Compound  Symmetry  Theory  Remark  Onset of direct absorption at 1 per μm [eV]  Computed onset above band gap [eV]  Onset of direct absorption at 10 per μm [eV]  Direct absorption at 589 nm [per μm]  Efficiency of an ideal solar cell 0.5 μm thick by direct absorption [%]
CdC12N2H10Br2  P-1  r2SCAN+rVV10 shifted to the HSE06 gap  -  3.19  0.00  3.25  0.00  2.9
Cl6PbTlTm  P-31c  r2SCAN+rVV10 shifted to the HSE06 gap  4f levels left out  5.02  0.04  5.48  0.00  0.0
Li2Be2O3  C2/c  r2SCAN shifted to the HSE06 gap  -  8.52  0.04  9.04  0.00  0.0
Cl6PtS2  P-1  r2SCAN+rVV10 shifted to the HSE06 gap  -  3.04  0.00  3.36  0.00  4.1
GeH6Na2O6  R-3  r2SCAN+rVV10 shifted to the HSE06 gap  -  6.29  0.02  7.24  0.00  0.0
GeLu2NiO6  R-3  r2SCAN+U shifted to the HSE06 gap  -  5.54  0.33  6.30  0.00  0.0
F6Rb3Tl  I4/mmm  r2SCAN shifted to the HSE06 gap  -  5.87  0.94  6.14  0.00  0.0
Ba2MgO12Te3  R-3m  r2SCAN shifted to the HSE06 gap  -  4.34  0.81  5.00  0.00  0.0
Ca2B8O15  P-1  r2SCAN shifted to the HSE06 gap  -  3.38  0.01  4.01  0.00  1.7
F6NpTl2  Cmcm  r2SCAN shifted to the HSE06 gap  -  4.01  0.23  5.63  0.00  0.0
LiFe4CrO8  C2/m  r2SCAN+U shifted to the HSE06 gap  -  3.23  0.61  3.46  0.00  2.1
Cs3S3Si  C2/m  r2SCAN+rVV10 shifted to the HSE06 gap  -  3.65  0.22  4.29  0.00  0.6